At the DFT (PBEsol) level, the band of the Si-H stretch of SiH bonded to three Si (9 modes per cell) on H-terminated Si(111) (one H per surface Si atom) (1.2 nm² surface cell) (remark: not checked against measurements) shows an IR intensity per cell with the field normal to the surface of 100 km/mol.
According to r2SCAN+rVV10, the band of the O-H stretch of weakly hydrogen-bonded OH bonded to Si (the lower in wavenumber of 2 such; one mode per cell) at the reacting site after the step O-H* + MoOCl4 → O-MoOCl3* + HCl on low-cristobalite SiO2(101) (single-silanol coverage: 4.9 nm⁻²) (1.6 nm² surface cell) (remark: not checked against measurements; the product may have lower forms) has an IR intensity per cell with the field normal to the surface of 130 km/mol.